- V4O5F7 (P2_1): r²SCAN+U m*_DOS (electrons) 14 m_e, NC (300 K) 1.3e+21 per cm³, CB1–CB2 separation within the CBM spin channel 0.00 eV, effective mass of holes 8.0 m_e, hole density-of-states effective mass 12 m_e, Nv at 300 K 1e+21 per cm³
- Cu4FeGe2S7 (C2): r2SCAN m*_DOS (electrons) 7.0 m_e, NC (300 K) 4.6e+20 per cm³, CB1–CB2 separation within the CBM spin channel 0.01 eV, effective mass of holes 1.5 m_e, hole density-of-states effective mass 2.6 m_e, Nv at 300 K 1.1e+20 per cm³
- Na3LaU2Se6 (C2/m): r²SCAN+rVV10 m*_DOS (electrons) 0.60 m_e, NC (300 K) 1.2e+19 per cm³, CB1–CB2 separation within the CBM spin channel 0.40 eV, opposite-spin CB edge relative to the overall CB minimum 0.36 eV, effective mass of holes 2.5 m_e, hole density-of-states effective mass 7.7 m_e
- WO3 (Im-3): r2SCAN m*_DOS (electrons) 1.9 m_e, NC (300 K) 6.5e+19 per cm³, ΔE to next CB 0.00 eV, effective mass of holes 4.1 m_e, hole density-of-states effective mass 16 m_e, Nv at 300 K 1.6e+21 per cm³